Computed values

Compound, Symmetry, Theory, Optical reflectance for 589 nm light [%], Refractive index n (λ = 589 nm), k (589 nm), Refractive index n (λ = 193 nm), k (193 nm)
ZrVB4, P6/mmm, optB86b-vdW, 50.30, 2.785, 2.844, 2.374, 1.901